crystal  symmetry  system  method  remark  magnetic moment per atom [μB per atom]
NiCoMn2  Cmmm  -  r2SCAN  -  2.31
half-Heusler ErNiBi  F-43m  -  PBEsol+U  -  1.00
AgCo7  Fm-3m  on the lattice of Rh7Ag  HSE06  -  1.84
NiIn2Co5  R3m  +2% biaxial strain in the (10-10) plane, other dimensions held  HSE06  doubtful: the cells may be in different spin or electronic states, so their differences needn't come from the stated change  1.38
CuAg3Co3  Cm  -  r2SCAN  -  0.81
cesium manganese iodide  Pm-3m  -  GAM  -  0.00
Pd3CoY2  R-3m  -  r2SCAN  -  0.20
Ni6Fe6CoMn3  I4mm  -  PBEsol  -  1.66
GaFeMo  Imm2  spins parallel  WC  -  0.00
wolframite nickel tungstate  -  at 6 GPa  HSE06  -  0.33
TiRhCoGa  F-43m  -  WC  not the ground state  0.22
AlCu2Co2Ti3  Pmm2  -  PBEsol  -  0.08